First-principles data

clean NiSi(010) surface (indexed in Pnma with b as the shortest axis), surface Ni atom (bonded to H and 4 Si, and to Ge of the adsorbate; 0.1 Å above the adsorbate-free surface's top heavy atom) beside reacted GeH4 (split into GeH3 (on Ni and Si) and H (on Si)), coverage 0.89 per nm² by r2SCAN on r2SCAN+rVV10 geometries (remark: the thin slab distorts; the surface is metastable, as it has a lower form; other products may be lower) => Bader charge of Ni (ground state) -0.41 e, Bader charge of Ni (with the core hole, counting its charge) -0.03 e